Q: What does harmonic transition-state theory on optB88-vdW//rev-vdW-DF2 give for the dissociation of adsorbed SiCl₃CH₃ into adsorbed SiCl₂CH₃ and Cl on the Ni/Si-terminated NiSi(111) surface (remark: the same calculation in rev-vdW-DF2 missed its lab check on barriers)?
A: The 200 °C forward rate constant, log10(k/s⁻¹) is 5.5, the 300 °C forward rate constant, log10(k/s⁻¹) is 6.7, the 400 °C forward rate constant, log10(k/s⁻¹) is 7.5, the log10 of the reverse rate constant in s⁻¹ at 300 °C, per site at unit coverages is -5.0 and the base-10 logarithm of the reactive sticking coefficient at 300 °C is -4.9.

Q: What does r²SCAN+rVV10 give for the reaction MoCl5 → MoCl4* + Cl* at a full inhibitor layer of acetylacetone (enol) (bound by Hacac → C5H7O2* + H*; 2.6 per nm²) on bare TiSi₂(001) in the C54 phase (1.57 nm² cell) (remark: an unconfirmed saddle; the inhibitors move aside, over an unknown barrier; the slab has a lower form)?
A: The atoms-in-molecules (AIM) charge of the reacting Ti atom at the transition state is 1.42 e, the atoms-in-molecules (AIM) charge of the reacting Si atom at the transition state is -0.06 e, the atoms-in-molecules (AIM) charge of the reacting Mo atom at the transition state is 1.11 e and the atoms-in-molecules (AIM) charge of the reacting Cl atom at the transition state is -0.63 e.

Task: estimate the optB88-vdW//rev-vdW-DF2 result for an adlayer of CH on Si-terminated IrSi(011) (axes b < a < c) (1.57 nm² cell) (remark: not checked against measurements; the surface itself rearranges; lies above a mixture of thinner and denser layers in rev-vdW-DF2).
Answer: average formation energy per adsorbate at a coverage of 2.5 nm⁻², relative to gas-phase CH₄ and H₂ 1.77 eV and average formation energy per adsorbate at a coverage of 5.1 nm⁻², relative to gas-phase CH₄ and H₂ 1.78 eV

Q: What does r²SCAN-D4//ωB97X-D3(BJ) give for the gas-phase dissociative electron attachment e⁻ + InCl2(StBu) → InCl(StBu)⁻ + Cl (remark: not checked against measurements)?
A: The thermodynamic threshold (T = 0 K) is 1.03 eV.

Q: What does optB88-vdW//rev-vdW-DF2 give for the elementary step Al(C₂H₅)Cl₂* → AlCl₂* + C₂H₅* on NiAl(110) with mixed Al/Ni termination (remark: this method puts whole depositions too far uphill)?
A: The reaction energy at infinite separation of the adsorbed species is 0.51 eV.

Task: estimate the RPBE + transition-state theory with r²SCAN vibrations result for ruthenium monosilicide [Pm3̄m] (0.2 at.% excess Si) (remark: the same calculation in r2SCAN missed its lab check on diffusion in compounds; a lower path may exist).
Answer: activation energy for net-transport (not tracer) diffusion of Ru at 300 °C 3.70 eV, base-10 logarithm of the net-transport diffusion coefficient of ruthenium, as distinct from its tracer value, in cm²/s at 100 °C -49.0, base-10 logarithm of the net-transport diffusion coefficient of ruthenium, as distinct from its tracer value, in cm²/s at 300 °C -31.6 and base-10 logarithm of the net-transport diffusion coefficient of ruthenium, as distinct from its tracer value, in cm²/s at 400 °C -26.7

Task: estimate the DFT (PBEsol) result for Si-substituted wurtzite Al₀.₇₅Sc₀.₂₅N (cation-site fraction 6.25%) with compensating cation vacancies (cation-site fraction 2.08%) ((0001) film at -3% biaxial strain, one quasi-random Al32Sc12Si3N48 cell, single domain) (remark: the same calculation in r2SCAN+rVV10 missed its lab check).
Answer: effective d33 of a film clamped by its substrate, along the film normal 5.09 pm/V

Q: What does r²SCAN+rVV10 give for the band of the wag of AsH2 bonded to Ge (one mode per cell) at the reacting site after the step AsH3(g) + H* → AsH2* + H2(g) (at a surface Ge atom) on (111)-oriented Ge with H surface termination (1.2 nm² cell) (remark: not checked against measurements; this method's intensities are noisy on Si and Ge, and weak ones by twofold or more; the product may have lower forms)?
A: The absolute IR intensity A per cell (E-field perpendicular to the surface) is 3.1 km/mol.

Task: estimate the r²SCAN+rVV10 result for octafluorocyclobutane adsorbed on hydroxylated α-Al2O3(0001), with 15.3 bridging OH per nm² (coverage 0.73 per nm², intact).
Answer: Bader charge on the adsorbate (net, positive for electron loss) -0.02 e and ΔE_vac on adsorption 0.01 eV

Task: estimate the ωB97M-V//ωB97X-D3(BJ) result for the gas-phase dissociation GaMe(CF3) → Ga(CF3) + CH3 (remark: not checked against measurements).
Answer: ΔE_diss(0 K) 1.28 eV

Task: estimate the a mean-field microkinetic model on r²SCAN+rVV10//rev-vdW-DF2 (worse than guessing on published processes) result for thermal ALD of MoSi₂ on Si-terminated tetragonal MoSi₂(112) using MoCl₄ and then SiH₄ (doses: 10 Pa for 2 s then 100 Pa for 10 s, with 5 s purges) (remark: this model missed its lab check; some by-products' volatility is assumed; saturation is unsure, as dense layers rebuild the surface; self-limited growth; the amount may depend on the film's assumed reach).
Answer: net Mo growth per cycle at 400 °C 8.1 atoms/nm² and net Si growth per cycle at 400 °C 16 atoms/nm²

Q: What does optB88-vdW//rev-vdW-DF2 give for the reaction MoH2Cp2* + H* → MoHCp2* + H2* on Mo(110) (remark: the same calculation in rev-vdW-DF2 missed its lab check; only an estimate, as no saddle converged)?
A: The ΔE‡ from the separately adsorbed reactants is 1.50 eV.

Task: estimate the r2SCAN meta-GGA result for Sc2AlSi2 [P4/mbm] (r2SCAN structure).
Answer: average Fermi velocity 5.02 ×10⁵ m/s

Q: What does ωB97M-V//ωB97X-D3(BJ) give for gaseous WHCl5 (name: pentachlorohydridotungsten)?
A: The proportion of Cl 3p character in the vertically ionised molecular orbital is 68 %, the proportion of H 1s character in the vertically ionised molecular orbital is 16 %, the proportion of W 5d character in the vertically ionised molecular orbital is 14 % and the RMS radius of the orbital vacated by vertical ionization is 2.2 Å.

Q: What does collision theory for hard spheres 5 Å across give for the gas-phase abstraction Ru(CH3)Cp(CO)2 + OH → Ru(CH2)Cp(CO)2 + H2O (remark: not checked against measurements; no saddle was found, and the real rate may be far lower)?
A: The upper bound on log10(k∞/cm³ molecule⁻¹ s⁻¹) at 100 °C is -9.3, the upper bound on log10(k∞/cm³ molecule⁻¹ s⁻¹) at 200 °C is -9.2, the upper bound on log10(k∞/cm³ molecule⁻¹ s⁻¹) at 300 °C is -9.2 and the upper bound on log10(k∞/cm³ molecule⁻¹ s⁻¹) at 400 °C is -9.1.

Q: What does r²SCAN ΔSCF on HSE06 geometries give for an O atom (bonded to 1 Si at 1.63 Å and 1 Hf at 1.99 Å with an angle of 103°; 2.2 Å from the defect's centre; 0.5 Å into the amorphous SiO2 from the interface) at interstitial H (charge -1; 1.3 Å into the amorphous SiO2 from the interface) in a stack of monoclinic HfO₂(001) slab supported on non-crystalline SiO₂ (remark: atoms' shifts narrowly missed their lab check; one small model of the interface; not converged with the cell's size)?
A: The O 1s core-level shift (CLS) referenced to the same atom in the defect-free cell is -3.16 eV.

Q: What does RPBE//r²SCAN+rVV10 give for the reaction Sn* + 4 F* + 2 HCl(g) → Sn vacancy + SnF2Cl2(g) + 2 HF(g) at a top Sn atom (originally bonded to 5 O and 1 F) on surface-fluorinated rutile-type SnO₂(110) with an areal F density of 9.3 nm⁻² (1.29 nm² cell) (remark: r2SCAN+rVV10 missed its lab check on which materials etch; sensitive to the slab's thickness)?
A: The overall reaction energy, normalised to the number of atoms removed is 1.93 eV.

Q: What does r²SCAN+rVV10 give for one He atom in amorphous Al2SiO5 (at one cell's bottleneck, in a ring of 3 Al, 3 Si and 6 O atoms, centred 1.71 Å from the nearest atom of the undisturbed glass, closest contact He to O 2.24 Å) (remark: a learned potential made the glass)?
A: The jump distance is 4.0 Å, the max net atomic shift over the hop (glass atoms only) is 0.1 Å, the activation energy for that single hop out of the shallower well (coarser computational settings) is 0.54 eV and the single-hop migration barrier from the deeper site (coarser settings) is 0.55 eV.

Q: What does HSE06 hybrid DFT give for W on the Zn site in zinc-blende ZnSe [F4̄3m] (remark: spin-orbit coupling matters here, and is left out; less sure for a partly filled d or f shell; the host's gap may be too narrow)?
A: The trap level Et − Ev (2+/+) is 1.14 eV, the trap depth Ec − Et (2+/+) is 1.28 eV, the trap level Et − Ev (+/0) is 1.88 eV and the trap depth Ec − Et (+/0) is 0.54 eV.

Task: estimate the r2SCAN meta-GGA result for germanium (space group Fd-3m) substitutionally doped with indium to 3.4×10²⁰ atoms/cm³ (0.781 atomic percent) (periodic array of neutral dopants, at the undoped r2SCAN lattice, no spin-orbit coupling, conduction band edge taken at L) (remark: the same calculation in HSE06 missed its lab check).
Answer: BM shift (undoped host, RBA, same hole density p) 0.421 eV, m_opt (pristine host, rigid-band model, equal hole density) 0.267 m_0 and bare plasma frequency ωp of the pristine host under rigid-band p-type doping to the same carrier density 1.33 eV

Task: estimate the harmonic transition-state theory on rev-vdW-DF2 result for the elementary step H₂O* → OH* + H* on the Si-terminated (111) surface of CoSi₂ at a preadsorbed Si coverage of 16.1 nm⁻² (1.12 nm² cell) (remark: this method missed its lab check on clean surfaces' barriers).
Answer: 200 °C forward rate constant, log10(k/s⁻¹) 9.0, 300 °C forward rate constant, log10(k/s⁻¹) 9.2, 400 °C forward rate constant, log10(k/s⁻¹) 9.3, log10 of the reverse rate constant in s⁻¹ at 300 °C, per site at unit coverages -0.8 and base-10 logarithm of the reactive sticking coefficient at 300 °C -3.3

Q: What does r2SCAN meta-GGA give for Pt on Si's site next to interstitial H in diamond cubic Si [Fd-3m] (charge 0, Cs symmetry, local vibrational mode: the 2nd highest of 3, a bend or wag of H across its bond to Pt)?
A: The harmonic isotope shift for ²⁸Si → ³⁰Si at a nearby Si atom is -1.1 cm^-1.

Task: estimate the transition-state theory on r²SCAN+rVV10 result for the reaction Ru(cymene)(chd·H)* + H2 → Ru(chd·H)(H2)* + cymene (with further changes of bonds) on methylated amorphous SiO2 (a model of SiOCH), with 2.8 Si-CH3 and 1.4 OH per nm², carrying the product of O-H* + Ru(cymene)(chd) → O-Ru(cymene)(chd·H)* (1.45 nm² cell, gas at 10 Pa) (remark: not checked against measurements; a lower path may exist; one patch of a glass that a learned potential made; the slab may have a lower form; with estimated vibrations).
Answer: lg(A/s⁻¹) for the forward reaction of the adsorbed reactant, T = 250 °C 11.6 and log10 of the forward rate constant from the adsorbed state (s⁻¹) at 250 °C -2.4

Q: What does rev-vdW-DF2//r²SCAN+rVV10 give for the reaction Zn(OiPr)2* → Zn vacancy + Zn(OiPr)2(g) at a top Zn atom (originally bonded to 4 F and 1 O) on fluorinated wurtzite ZnO(10-10), with 11.9 F per nm² (1.34 nm² cell) (remark: not checked against measurements; the surface is metastable, as it has a lower form)?
A: The energy required for desorption of the etch product is 3.08 eV.

Task: estimate the DFT-LDA result for non-polar orthorhombic HfO₂ (space group Pbcn) co-doped with 6.25 cat.% Y and 6.25 cat.% Ta (stress-free, one quasi-random Hf28Y2Ta2O64 cell) (remark: not checked against measurements).
Answer: ΔE relative to the polar Pca2_1 phase 117.9 meV per formula unit

Task: estimate the ωB97M-V without VV10//ωB97X-D3(BJ) result for gaseous GeCl2Br (name: bromodichlorogermyl radical) (remark: not checked against measurements).
Answer: static isotropic electronic polarizability α_iso 12.5 Å³

Q: What does ωB97M-V//r²SCAN+rVV10 give for the reaction Zr(acac)* + F* + Hacac(g) → Zr(acac)2* + HF(g) at a top Zr atom (originally bonded to 6 F) on amorphous ZrF4 (1.39 nm² cell) (remark: not checked against measurements; a state may be metastable; crowded by its periodic images; one site of one small amorphous model)?
A: The ΔE_rxn for the ligand-uptake step is -0.63 eV.

Q: What does ωB97M-V//ωB97X-D3(BJ) give for gaseous SnCl2I⁺ (cation of: dichloroiodotin)?
A: The spin degeneracy of the electronic ground state is 1.

Q: What does RPBE give for Hf-Al divacancy in HfAl [Cmcm] (remark: the same calculation in r2SCAN missed its lab check on diffusion in compounds; a lower path may exist)?
A: The energy barrier for migration in the a direction, Em is 0.73 eV, the activation energy for diffusion along a (formation + migration), stoichiometric crystal at 300 °C is 4.87 eV, the migration barrier along b is 2.17 eV, the activation energy for diffusion along b (formation + migration), stoichiometric crystal at 300 °C is 6.31 eV, the c-axis migration barrier is 0.84 eV and the activation enthalpy for diffusion parallel to c, ΔHf + ΔHm, at stoichiometry and 300 °C is 4.98 eV.

Q: What does rev-vdW-DF2 give for Sn in place of one Ti atom 1.3 Å below the Al-terminated Al3Ti(110) surface (Sn relaxes off the site)?
A: The Sn z-coordinate relative to the top atoms of the clean slab (positive towards vacuum) is 0.88 Å, the off-site relaxation distance of tin is 2.13 Å, the distance between Sn and the closest Al atom is 2.85 Å, the AIM atomic charge q_Sn is -0.57 e and the Δr_max (host atoms) is 0.23 Å.

Task: estimate the r²SCAN-D4//PBE0-D3(BJ) result for the gas-phase reaction SiCpCl3 → SiCl3 + Cp (remark: not checked against measurements).
Answer: ΔH_diss(298 K) of the bond 285.3 kJ mol⁻¹

Q: What does DFT (PBEsol) give for an interstitial Mg atom in sinoite (disilicon dinitride oxide) (in the lowest form on its migration path) (remark: not checked against measurements)?
A: The lowest principal elastic dipole moment at charge +2 and EF = Ev (positive sign: defect expands the lattice) is -11.9 eV, the intermediate principal component of the defect elastic dipole in charge state +2, Fermi energy at the valence-band maximum, positive for a defect that expands the host is -11.3 eV and the most positive principal value of the elastic dipole tensor for charge state +2, Fermi level pinned at the VBM (positive for an expansive defect) is -9.4 eV.